r2SCAN+rVV10 gives Au substituting for As in monoclinic As2Se3 in P2_1/c (Wyckoff position 4e, coordinated by 3 Se at 2.43 Å on average) a minimum Au–Se interatomic distance in charge state -1 of 2.43 Å, a Δr(Au) from the lattice site, q = -1 of 1.00 Å, a minimum Au–Se interatomic distance in charge state -2 of 2.44 Å and a Δr(Au) from the lattice site, q = -2 of 1.34 Å.
DFT (r2SCAN) predicts that an O atom (neighbours Ga at 1.82 Å (which has 4 O), Zn at 2.04 Å (4 O), In at 2.20 Å (6 O), In at 2.64 Å (5 O); 2.39 Å from the defect) at interstitial H (charge -1; as H on metal; nearest metals Zn at 1.9 Å, In at 1.9 Å, In at 2.1 Å, In at 3.1 Å and In at 3.2 Å) in amorphous In-Ga-Zn-O (In:Ga:Zn = 3:1:1) (remark: not checked against measurements; a learned potential made the glass; usually not the lowest form at this charge; includes a lasting rearrangement of the glass; without the cell's charged background, about 0.2 eV higher per unit of positive charge; with the core hole its sign may differ) has an O 1s XPS binding energy shift (initial-state approximation) referenced to the mean of all O sites in the defect-free film of -0.45 eV and a defect-induced initial-state shift in the O 1s binding energy of the same atom of -0.30 eV.
HSE06 on r2SCAN+rVV10 geometries gives tetragonal (P42/nmc) ZrO2 with Ga on 6.25% of the cation sites and compensating vacancies on 1.56% of the O sites (clamped to the polar phase's (111) plane at +1% biaxial strain, in its own lowest orientation, one quasi-random Zr30Ga2O63 cell) (remark: the same calculation in r2SCAN+rVV10 missed its lab check) an energy above the polar Pca2_1 film of 5.6 meV per formula unit.
r2SCAN+rVV10 predicts that the band of the Zr-N stretch of N bonded to two C and Zr (mixed with the rock of CH3 bonded to N; the higher in wavenumber of 2 such; one mode per cell) at the reacting site after the step O-SiMe3* + ZrCp(NMe2)3 → O-Zr(C5H5)(NMe2)2* + SiMe3(NMe2) (earlier: SiMe3(NMe2) binds at O-H and loses NMe2 as HNMe2) on Q³ α-cristobalite SiO2(101) surface (4.9 SiOH nm⁻²) (computational cell 1.6 nm² in area) (remark: such values missed their lab check in r2SCAN+rVV10; the product may have lower forms) has an ω_harm of 547 1/cm and a vibrational wavenumber in the harmonic approximation with hydrogen exchanged for deuterium of 491 1/cm.
RPBE ΔSCF on r2SCAN+rVV10 geometries gives a surface W atom (bonded to 10 W, and to Cl and W of the adsorbate; 0.1 Å above the adsorbate-free surface's top heavy atom) beside reacted WOCl4 (split into ClOW (on W) and 3 × Cl (on W)) on uncovered (110) face of tungsten (adsorption density 0.88 nm⁻²) (remark: its lab check passed, but had no case like this; other products may be lower) a W 4f7/2 BE (vs. EF, one-point calibration to experiment) of 31.42 eV and a W 4f7/2 binding energy shift relative to the substrate peak of 0.03 eV.
LAK on r2SCAN geometries predicts that an In atom (neighbours O at 2.01, 2.04, 2.18, 2.28 and 2.31 Å; nearest metal Zn at 3.06 Å; 2.42 Å from the defect) at an O vacancy (charge +2; the missing O was bonded to 3 In and 1 Zn; nearest metals Zn at 2.1 Å, In at 2.4 Å, In at 2.5 Å, In at 2.6 Å and In at 3.1 Å) in a-In-Zn-O (cation ratio In:Zn = 5:1) (remark: such values missed their lab check, which had only other elements; a learned potential made the glass) has a nuclear quadrupole interaction constant C_Q(¹¹⁵In) of -440 MHz and an asymmetry ηQ of the quadrupole coupling tensor of 0.50.
DFT (r2SCAN) predicts that one extra Sn atom in WN in Pm-3m (in a W site, the original W pushed off it) has a q_Bader(Sn) of 1.48 e, a local magnetic moment on Sn of 0 μB, an Ω_rel of 12.7 Å3 and a d_min(Sn-N) of 2.12 Å.
hybrid DFT (HSE06) predicts that interstitial H near the interfaces of ZrO2 on an interfacial SiO2 layer on Si(001) (a-SiO2, 0.3 Å from interface 4 (bottom Si(001) face against SiO2), 1 O neighbours for q = +1, 1 Si neighbours for q = -1) (remark: one site in one model; its depth differs with its charge) has a net spin moment of the cell at charge +1 of 0.00 μB, a nearest-neighbour distance of the H atom (H–O), q = +1 of 0.969 Å and a Q(H) from IAO analysis, charge state +1 of 0.39 e.
r2SCAN + T-matrix and Boltzmann transport gives Cr substituting for In in bixbyite In2O3 (indium site of point symmetry C2, charge-neutral, total spin moment 3 μB per defect, defect density 1e20 cm⁻³) (remark: this method missed its lab check; leaves out scattering by the defect's spin or reorientation) a drop in κ_lat at T = 300 K of 4.5 % and an increase in thermal resistivity at 300 K of 3.5 m K/kW.
r2SCAN ΔSCF on HSE06 geometries gives an added Cl atom (bonded to 1 Al at 2.32 Å; 0.2 Å into the GaAs from the interface) at an As dangling bond (backed by two Ga) with added Cl (charge 0; 0.5 Å into the GaAs from the interface) in a stack of Al2O3 on As-terminated GaAs(001) (remark: atoms' shifts narrowly missed their lab check; one small model of the interface; the passivant doesn't stay bonded at the defect; the defect has rebonded away from its first site) a Cl 2p3/2 BE referenced to the GaAs VBM (calibrated to a single experimental peak) of 198.08 eV.
HSE06 on r2SCAN geometries predicts that an O atom (neighbours Ga at 1.84 Å (which has 4 O), Zn at 1.87 Å (4 O), In at 2.12 Å (5 O); 3.91 Å from the defect) at an O vacancy holding one H (charge -1; as H on metal; the missing O was bonded to 2 In and 1 Ga; nearest metals In at 1.6 Å, In at 2.1 Å, Ga at 2.4 Å, Zn at 3.6 Å and In at 3.9 Å) in amorphous In-Ga-Zn-O (In:Ga:Zn = 10:1:1) (remark: such values missed their lab check; a learned potential made the glass; it may ionize in a larger cell; metals trap two of the electrons, and in HSE06 such forms are almost never as stable as charge +1) has an electric quadrupole coupling constant C_Q of the O-17 nucleus of 4.34 MHz and an asymmetry ηQ of the quadrupole coupling tensor of 0.37.
hybrid DFT (HSE06) predicts that a Ti–Al defect pair (Ti_Hf–Al_Si) in zircon-type HfSiO4 (charge +2, spin 3/2, about C1 symmetry, nucleus: Hf with 8 O at 2.05 to 2.31 Å, 4.05 Å from the atom with the most spin) (remark: hardly checked against measurements for such a metal; the isotropic part lacks core polarization) has an isotropic hyperfine coupling constant of ¹⁷⁷Hf of -6.06 MHz and a dipolar ¹⁷⁷Hf hyperfine coupling constant T (A∥ = a_iso + 2T) of 0.21 MHz.